Crystal & Symmetry & System & Functional & Remark & Result \\
\hline
rhombohedral In3 O6 Sc1 & R3 & - & PBE & doubtful & harmonic average of the effective mass of holes over crystal directions 2.019 m_e \\
tetragonal ordered Cd$_{0.5}$Hg$_{0.5}$Se & P-4m2 & - & PBEsol & - & calculated density 6.827 g cm⁻³; mean nearest-neighbor separation 2.645 Å; lattice parameter a 4.333 Å; unit-cell parameter c 6.103 Å; minimum Hg–neighbor distance d$_{min}$ 2.660 Å \\
trigonal Ag1 Cu1 In1 Pd3 & P3m1 & - & PBEsol & - & E$_{form}$ -0.28 eV per atom \\
monoclinic C2 Si1 Ti1 & Cm & at 1.5 GPa & LDA & - & calculated direct band gap 0.950 eV \\
tetragonal Co1 La2 O6 Ti1 & P4/mmm & - & PBE & doubtful: it includes the strain energy of another functional's geometry & E$_{form}$ -2.86 eV per atom \\
tetragonal Cu1 K1 N2 Nb1 & P-4m2 & -0.8% biaxial strain in the (100) plane & PET-MAD-S 1.6 (machine-learned potential) & - & V/N 17.0 Å³/atom \\
trigonal ordered Mg$_{0.5}$Zn$_{0.5}$O & P-3m1 & +2.4% uniaxial strain along [11-20], other dimensions held & PBEsol & - & m$_e$* 0.29 m_e \\
rhombohedral Co1 Mg1 O6 Ti2 & R3 & +3.6% uniaxial strain along [1-100], other dimensions held & LDA+U & - & magnetization M 0.30 μ_B/atom \\
tetragonal Br6 Cs2 Cu1 In1 & I4/mmm & +0.75% biaxial strain in the (110) plane & PBE & - & V/N 35.3 Å³/atom \\
rhombohedral ordered AlP$_{0.6}$As$_{0.4}$ & R3m & - & GFN1-xTB (tight binding) & - & V/N 21.5 Å³/atom \\
tetragonal Ge1 Hf2 O8 Zr1 & I-42m & - & PBEsol & - & calculated density 8.386 g cm⁻³; mean nearest-neighbor separation 1.937 Å; lattice parameter a 4.973 Å; unit-cell parameter c 10.39 Å; mean Ge-site bond distance (CN = 4) 1.784 Å \\
hexagonal Te2 Ti1 & P6$_3$/mmc & on the lattice of MoTe2 & LDA & - & density of states within about 0.2 eV of the Fermi energy 0.714 states/eV per atom \\
rhombohedral Fe3 In2 Mo3 & R-3m & - & MACE-MPA-0 (machine-learned potential) & - & E$_{form}$ 0.30 eV per atom \\
Ge3Si & P-4m2 & - & PET-OMAD-S (machine-learned potential) & - & bulk modulus K 70 GPa \\
trigonal ordered Sn$_{0.2}$Si$_{0.8}$C & P3m1 & +4.5% uniaxial strain along [11-20], other dimensions held & HSE06@PBE & - & calculated bandgap 1.65 eV \\
RhCuAl4 & P4/mmm & - & r2SCAN & - & calculated density 4.622 g cm⁻³; mean nearest-neighbor separation 2.525 Å; lattice parameter a 4.254 Å; unit-cell parameter c 5.447 Å; mean Rh-site bond distance (CN = 10) 2.565 Å \\
orthorhombic As1 Ca1 Cd1 I1 & Pmm2 & on the lattice of CaMgAsI & MACE-MPA-0 (machine-learned potential) & without LO-TO splitting & ω$_{max}$(Γ) 259 cm-1 \\
rhombohedral Ag3 In1 O2 & R-3m & - & PBE & - & V/N 20.1 Å³/atom \\
rhombohedral Al2 B2 Ga1 N5 & R3m & - & PET-OMat-S (machine-learned potential) & - & min. optical phonon freq. at Γ (imag. as negative) 116.0 cm-1 \\
monoclinic Cu5 In4 Sn1 & Cm & - & PET-OMat-S (machine-learned potential) & - & V/N 18.5 Å³/atom \\
orthorhombic Al1 As1 Ni2 & Pmc2$_1$ & +1% biaxial strain in the (100) plane & SevenNet-0 (machine-learned potential) & - & V/N 13.5 Å³/atom \\
Ru5Pt & P-6m2 & +1.5% biaxial strain in the (0001) plane & r2SCAN & - & V/N 14.1 Å³/atom \\
hexagonal ordered TiTe$_{0.25}$S$_{0.75}$ & P-6m2 & +4.5% shear strain between [1-100] and [11-20] & MACE-MPA-0 (machine-learned potential) & - & strain-induced change in total energy 6.100 meV/atom; shear component of the stress tensor 2.688 GPa \\
rhombohedral In2 O6 Sc1 Y1 & R3 & - & PBE & - & calculated direct band gap 3.037 eV \\
Mg14AlSb & P-6m2 & -3.6% biaxial strain in the (10-10) plane & PBE & - & density of states within about 0.4 eV of the Fermi energy 0.375 states/eV per atom; half-trace of the in-plane stress tensor (compression negative) -3.030 GPa \\
Ca3AsSb & Pm-3m & -1.2% uniaxial strain along [110] & PBE+D3(BJ) & - & calculated direct band gap 0.471 eV \\
tetragonal Ba2 S4 Zr1 & I4/mmm & +1% biaxial strain in the (001) plane & r2SCAN & - & calculated bandgap 0.90 eV \\
orthorhombic Mo2 P4 Ta1 W1 & Amm2 & -1% biaxial strain in the (001) plane & PBEsol & - & density of states within about 0.2 eV of the Fermi energy 0.460 states/eV per atom; strain-induced change in total energy 4.435 meV/atom; half-trace of the in-plane stress tensor (compression negative) -4.748 GPa \\
tetragonal Ge1 N8 Si4 Zr1 & I-4 & -1.6% biaxial strain in the (001) plane & r2SCAN & doubtful & harmonic average of the effective mass of holes over crystal directions 1.955 m_e \\
orthorhombic ordered NiGe$_{0.5}$Si$_{0.5}$ & Pmc2$_1$ & - & SevenNet-0 (machine-learned potential) & without LO-TO splitting & ω$_{max}$(Γ) 336 cm-1 \\
tetragonal ordered Ca$_{0.5}$Sr$_{0.5}$SnO$_3$ & P4/mmm & at 3 GPa & PBEsol & - & volumetric change -1.778 % \\
Re1 S1 Se1 & - & 2D sheet & PBE & - & density of states within about 0.2 eV of the Fermi energy 0.528 states/eV per atom; mean 2D Young's modulus 81.55 N/m \\